* amorphous InGaZnO<sub>4</sub> cooled from the melt at 270 K/ps, O atom (of a hydroxyl; neighbours Zn at 2.05 Å (which has 4 O), In at 2.22 Å (5 O), In at 2.25 Å (6 O); H at 0.966 Å; 0.97 Å from the defect) at interstitial H (charge +1; as a hydroxyl; nearest metals Zn at 2.5 Å, In at 2.8 Å, In at 2.8 Å, Ga at 3.0 Å and In at 3.1 Å), 1 eV broadening applied, energy calibrant: measured ZnO peak: r²SCAN with half a core hole (remark: not checked against measurements; a learned potential made the glass) O K-edge XAS peak cross-section (1st of 2 peaks) 1.15 Mb, X-ray absorption cross-section σ at the 2nd of 2 O K-edge peaks 0.95 Mb
* (100) HfF<sub>4</sub>, ligand transfer F* + WCl6 → Cl* + WFCl5, which hands Cl to a top Hf atom (originally bonded to 6 F), 1.52 nm^2 surface supercell: transition-state theory on r²SCAN+rVV10 (remark: this method missed its lab check on barriers) log10(rate/s⁻¹) per free site, from the gas at 1 Torr and 150 °C 0.2, log10(rate/s⁻¹) per free site, from the gas at 1 Torr and 250 °C 0.2, log10(rate/s⁻¹) per free site, from the gas at 1 Torr and 350 °C 0.2, log10 of the rate coefficient in s⁻¹ for crossing the activation barrier from the adsorbed state, 150 °C 2.6, log10 of the rate coefficient in s⁻¹ for crossing the activation barrier from the adsorbed state, 250 °C 4.5, log10 of the rate coefficient in s⁻¹ for crossing the activation barrier from the adsorbed state, 350 °C 5.7
* gas-phase abstraction Si(CH3)3(N(CH3)2) + NH2 → Si(CH2)(CH3)2(N(CH3)2) + NH3: r²SCAN-D4//ωB97X-D3(BJ) enthalpy change of the reaction at 298 K -26.8 kJ/mol
* c-Si, S<sub>Si</sub>, charge +1, spin 1/2, about Td symmetry, nucleus: Si with 4 Si at 2.36 Å, 6.59 Å from the atom with the most spin, mean of 12 alike: HSE (remark: the isotropic part lacks core polarization) eigenvalue of A(²⁹Si) closest to zero -3.10 MHz, intermediate-magnitude principal value of the ²⁹Si hyperfine tensor -3.12 MHz, ²⁹Si A-tensor eigenvalue of greatest magnitude -3.12 MHz
* protonolysis of SiI(CH<sub>3</sub>)<sub>2</sub>(N(CH<sub>3</sub>)<sub>2</sub>) by HI in the gas phase, yielding SiI<sub>2</sub>(CH<sub>3</sub>)(N(CH<sub>3</sub>)<sub>2</sub>) and CH<sub>4</sub>: transition-state theory with Eckart tunneling on PW6B95-D3(BJ)//ωB97X-D3(BJ) (remark: the same calculation in ωB97M-V missed its lab check on rates) log10 k at 100 °C (high-pressure limit, k in cm³ molecule⁻¹ s⁻¹) -36.2, log10 k at 200 °C (high-pressure limit, k in cm³ molecule⁻¹ s⁻¹) -31.4, log10 k at 300 °C (high-pressure limit, k in cm³ molecule⁻¹ s⁻¹) -28.4, log10 k at 400 °C (high-pressure limit, k in cm³ molecule⁻¹ s⁻¹) -26.2
* β-phase ZrF<sub>4</sub>(100) with a single added ZrF<sub>4</sub> unit, reaction Zr* + 4 F* + 2 HCOOH(g) → ZrF2(HCOO)2(g) + 2 HF(g) at the added Zr atom (originally bonded to 6 F), 1.54 nm^2 surface supercell: ωB97M-V//r²SCAN+rVV10 (remark: r2SCAN+rVV10 missed its lab check on which materials etch) energy of the overall reaction per atom removed 2.38 eV
* Si_Ga substitutional defect near the SiO<sub>2</sub>/GaN interface, polar-face model, GaN side of interface 1, the Ga-face (0001) of GaN facing SiO<sub>2</sub>, 3.3 Å in, 4 N neighbours: HISS (remark: one site in one model; the same calculation in HSE06 missed its lab check) ε(+1/0) − E<sub>VBM</sub>, GaN 3.42 eV
* amorphous In-Zn oxide (In:Zn = 5:1), O atom (neighbours In at 2.17 Å (which has 6 O), In at 2.18 Å (4 O), In at 2.21 Å (6 O), In at 2.25 Å (5 O); 2.41 Å from the defect) at an O vacancy (charge 0; the missing O was bonded to 4 In; nearest metals In at 1.9 Å, In at 1.9 Å, In at 2.3 Å, In at 2.4 Å and In at 3.8 Å): r²SCAN with a full core hole (remark: such values missed their lab check; a learned potential made the glass; it may ionize in a larger cell) E<sub>onset</sub>(with defect) − E<sub>onset</sub>(without defect) for the same atom's O K-edge absorption -0.47 eV, shift of the intensity-weighted mean energy of the O K-edge absorption vs. the same atom with the defect absent -0.22 eV